DFT results

Pt$_4$S$_5$Se$_5$Zr (space group Cm, #8), atomically thin sheet, 1 ML
functional: r2SCAN+D3(BJ)-ATM
formation energy: -0.66 eV/atom

Al$_8$As$_5$PSb$_2$ (space group Pm, #6), neutral aluminum vacancy defect (site 7 of 8), 64-atom simulation cell
functional: r2SCAN
mean outward shift of the defect site's first shell of neighbours: -0.042 Å
largest shift of a host atom: 0.158 Å

Al$_5$As$_2$Sb$_3$ (space group Cm, #8), neutral aluminum vacancy defect (site 2 of 5), 70-atom cell, μ$_i$ = μ$_i$(pure element)
functional: r2SCAN+D3(BJ)
remark: doubtful: it includes the strain energy of another functional's geometry
formation energy: 3.96 eV

MnGa2S3Te (space group P1), neutral Ga-on-Te antisite, 35-atom cell
functional: r2SCAN
mean outward shift of the defect site's first shell of neighbours: 0.029 Å
largest shift of a host atom: 0.223 Å

As$_4$Cd$_2$GeSn (space group I-4, #82), (100) face, 15.1 Å thick
functional: r2SCAN+rVV10
remark: doubtful: it includes the strain energy of another functional's geometry
surface energy: 0.79 J/m2

C$_4$Ta$_2$Ti$_3$ (space group C2/m, #12)
functional: r2SCAN-L
density of states within about 0.4 eV of the Fermi level: 0.338 states/eV per atom

MgRh$_5$Zn$_4$ (space group P4/mmm, #123)
functional: PBEsol
volume: 13.4 Å³/atom

GaAl2P3 (space group C2221), (110) surface, 10.4 Å film
functional: r2SCAN
ionization energy: 5.75 eV

Co2Zn2Ga (space group P4/mbm), (100) surface, 5.9 Å film
functional: AM05
density of states within about 0.2 eV of the Fermi level: 0.990 states/eV per atom
spin polarisation near the Fermi level: -54.56 %
largest spin moment on one atom: 1.247 μB

Ti2TeSe6, sheet
functional: mBEEF
ionization energy: 5.79 eV

CoNi$_2$Si$_{10}$Ti$_2$ (space group R-3m, #166), neutral nickel vacancy defect, 45-atom cell, μ$_i$ = μ$_i$(pure element)
functional: HSE06
remark: doubtful: it includes the strain energy of another functional's geometry
formation energy: 2.69 eV

Co$_2$Fe$_3$Rh (space group P4/mmm, #123), (110) face, 4.0 Å thick
functional: r2SCAN
net magnetic moment: 2.30 μB/atom

BaCd, (110) film, about 9 Å thick
functional: r2SCAN
work function: 2.49 eV

MnGaB (space group Cmmm), (100) surface, 8.4 Å film
functional: r2SCAN
remark: doubtful: the reference from which the result counts may be unsound
surface energy: 1.81 J/m2

Al$_5$Ti (space group C2/m, #12)
functional: r2SCAN
lattice constant a: 5.013 Å
lattice constant b: 8.487 Å
lattice constant c: 4.845 Å
density: 3.159 g/cm³
mean distance to the nearest neighbour: 2.785 Å
β of the conventional cell: 111.2 °

HfS$_3$Se$_3$Zr$_2$, neutral zirconium vacancy defect (site 2 of 2) in a sheet, 27-atom simulation cell
functional: r2SCAN
remark: doubtful
ionization energy: 6.55 eV